First-principles data

- the reaction Pt(PF3)2* → Pt(PF3)* + PF3* on Pt(111): RPBE//rev-vdW-DF2 (remark: this method puts whole depositions too far uphill) reaction energy at infinite separation of the adsorbed species -0.01 eV
- h-BN in P6_3/mmc, N_{B}–H_{i} center, at the measured lattice, charge +1, atom: B with 3 N at 1.43 to 1.47 Å, 2.5 Å from the defect: PBEsol ΔSCF on r2SCAN geometries (remark: such values missed their lab check, which had only other elements) B 1s core-level shift relative to the perfect crystal 1.32 eV
- Ta2N in P-31m, Br bound to the Ta vacancy: PBEsol on rescaled r2SCAN geometries (remark: not checked against measurements; the lowest interstitial has a host atom off its site, which may take a high barrier to reach; in the undisturbed crystal it would dissolve less, bind to vacancies more strongly and perhaps move faster; the small cell strains the interstitial, raising its energy) base-10 logarithm of the number of vacancies per host atom needed to bind half of the bromine atoms at 100 °C -80.2, base-10 logarithm of the number of vacancies per host atom needed to bind half of the bromine atoms at 400 °C -44.5, base-10 logarithm of the number of vacancies per host atom needed to bind half of the bromine atoms at 800 °C -28.0
- a-GaZnO (Ga:Zn = 1:1), O atom (bonded to 3 Ga; 3.11 Å from the defect) at an O vacancy holding two H (charge 0; as two H on metals; the missing O was bonded to 2 Ga and 1 Zn; nearest metals Ga at 1.8 Å, Ga at 1.9 Å, Zn at 2.4 Å, Zn at 2.6 Å and Ga at 3.4 Å): HSE06 on r2SCAN geometries (remark: such values missed their lab check; a learned potential made the glass; includes a lasting rearrangement of the glass) oxygen-17 quadrupolar coupling C_Q 5.22 MHz
- ordered Hf0.5Zr0.5O2 in Pc, Sc_{Hf}–Y_{Hf} center, polar orthorhombic phase, Hf and Zr in alternate (001) planes, charge 0, atom: Sc with 7 O at 2.09 to 2.44 Å, part of the defect: PBEsol ΔSCF on r2SCAN geometries (remark: such values missed their lab check, which had only other elements) Sc 2p XPS chemical shift vs. Sc on the Hf site (q = -1) 0.09 eV
- VN in P-6m2, dissolved Ag, rich limits set by the pure elements or spontaneous vacancies, ignoring other compounds: RPBE on r2SCAN geometries (remark: not checked against measurements; this route is in doubt) activation energy for interstitial diffusion at equilibrium under V-rich conditions, referenced to the most stable site 9.21 eV, activation energy for interstitial diffusion at equilibrium under N-rich conditions, referenced to the most stable site 11.15 eV
- adsorbate-free Co(0001), C atom (bonded to H and 2 C, and to 3 Co of the surface; one of 2 alike) of intact adsorbed Mo(C6H6)2, surface coverage 1.19 nm⁻²: RPBE ΔSCF on r2SCAN+rVV10 geometries (remark: its lab check passed, but had no case like this; partly dissociated, with a bond stretched by over 18%) C 1s binding energy (referenced to the Fermi level, calibrated to one measured line) 284.64 eV
- Mo3Si in Pm-3n, S bound to the Si vacancy, nearest neighbors of S: 12 Mo: r2SCAN+rVV10 on rescaled r2SCAN geometries (remark: not checked against measurements) Eb of interstitial S to the vacancy (no ZPE, Eb > 0 for attraction) 7.06 eV, trapping energy of interstitial sulfur at the vacancy (positive if trapping is favourable, including r2SCAN zero-point energy) 7.11 eV